First-principles data

a-Hf2Si2O5N2, reaction Hf-O + HBr → Hf-Br + H-O of one molecule with one Hf-O bond, at one 2.24 Å Hf–O bond chosen for a low-energy product, with the attacked Hf bonded to 6 O and the leaving O bonded to 1 Si and 2 Hf at 98° and 142° to the bond by PBE0-D3(BJ) on r2SCAN+rVV10 geometries (remark: a learned potential made the glass) => computed Γ-point band gap of the cell before the molecule is introduced 4.85 eV
a-LaAlO3, reaction La-O + H2 → La-H + H-O of one molecule with one La-O bond, at a representative 2.5 Å La–O bond, with the attacked La coordinated by 8 O, and the leaving O by 1 Al and 3 La at 92°, 98° and 104° to that bond by r2SCAN+rVV10 (remark: a learned potential made the glass; leaves out any barrier to the bond's final parting) => computed E_g(Γ) at the transition state 3.80 eV